Simulation summary

surface reaction HCOOH_ads → CHOH_ads + O_ads on Mo(110) with 1.7 × 10¹⁴ cm⁻² of preadsorbed (CH3)3CN, 1.75 nm² of surface per periodic cell; rev-vdW-DF2; transition-state O–C bond length for the bond being broken: 1.93 Å; magnitude of the imaginary frequency at the transition state in the rigid-slab approximation: 330 cm^-1; net Bader charge of the adsorbate at the transition state: -1.17 e; ZPE difference between transition state and initial state: -0.05 eV